Computed values

| formula | space group | functional | enthalpy of mixing ΔH_mix from the Pmn21 end members Sn2SSe3 and Ge2SSe3 [meV/atom] |
|---|---|---|---|
| ordered Sn0.5Ge0.5S0.5Se1.5 | Pm | r²SCAN+D3(BJ) | 20.04 |